Simulation summary

Calculations on SrIrPb3 in I4mm with DFT (r2SCAN) yield a density of 10.45 g/cm³, an energy above competing phases of 81 meV/atom, a cohesive energy of 3.76 eV/atom and a states at Fermi level of 0.32 per eV per atom.
With r2SCAN+rVV10, we obtain for Ag2MgSnS4 in P2/m a volume of 19.0 Å³/atom.
With DFT (r2SCAN), we obtain for Ta2Nb in I4/mmm a volume of 18.0 Å³/atom.
With DFT-PBEsol, we obtain for K2NbVO6 in C2/m a volume of 15.5 Å³/atom.
With hybrid DFT (HSE06), we obtain for NaZn4N3 in R-3m a theoretical band gap of 0.66 eV.
Calculations on Rb2AgAuBr6 in C2/m with r2SCAN+rVV10 yield a net moment of 0.00 μB/atom.
Calculations on MgZnO2 in I41/amd (temperature: 300, bands: hse06, carriers: holes, doping: 19) with r2SCAN's bands fitted to HSE06's (with spin-orbit coupling) yield a band gap of the bands used, in HSE06 with spin-orbit coupling of 3.75 eV.
With DFT (r2SCAN), we obtain for Pb2(C2O4)Cl2 in C2/m a volume of 16.5 Å³/atom.
Calculations on YBiOS2 in P4/nmm with hybrid DFT (HSE06) yield a theoretical band gap of 1.10 eV.
With DFT-PBEsol, we obtain for Mg2TlGa in Fm-3m a logarithmic mean energy of the phonons that couple of 6.6 meV, a London penetration depth without defects of 29 nm, a coherence length without defects of 458 nm, a spread of the superconducting gap over the Fermi surface of 48 %, a product of λ and the phonons' mean square energy of 91 meV² and a depairing current density without defects of 26 MA/cm².
Calculations on Zr8P7 in Fm-3m (compare: mixture) with RPBE yield a volume in RPBE of 19.69 Å³ per atom and a formation energy in RPBE of -1.249 eV per atom.
With r2SCAN+rVV10, we obtain for AgTmGe2S4 in Cm a density of 5.53 g/cm³ and an energy above competing phases of 58 meV/atom.